First-principles data

## layered perovskite Sr2TiO4 (Ruddlesden-Popper) with 1 K in place of Sr and 1 Ta in place of Ti for every 4 formula units, lowest arrangement found, stress-free, space group Pmm2, the ideal Ruddlesden-Popper cell's axes a ≤ b, single domain at 0 K and fixed strain
PBEsol results
remark: the same calculation in r2SCAN+rVV10 missed its lab check; the cell is polar, so this may be a frozen ferroelectric's response
avg. static dielectric constant κ: 96.5
static relative permittivity along the a axis: 136
total (electronic + ionic) dielectric constant along b: 136
c-axis static κ: 17.5

## P42/nmc tetragonal Hf0.5Zr0.5O2, Lu on 6.25% of cation sites, compensating O vacancies on 1.56% of O sites, coherent with the (001) plane of the polar phase at -2% biaxial strain, in its own most stable orientation, one SQS supercell (Hf15Zr15Lu2O63)
LDA results
remark: the same calculation in r2SCAN+rVV10 missed its lab check
mean static relative permittivity at constant strain: 33.9
static relative permittivity perpendicular to the film plane, strain held fixed, 4-fold axis lying in the plane: 41.0
smallest principal component of the clamped static dielectric tensor: 21.7
middle principal static relative permittivity at fixed strain: 38.0
greatest principal value of the static relative permittivity tensor at zero strain change: 41.8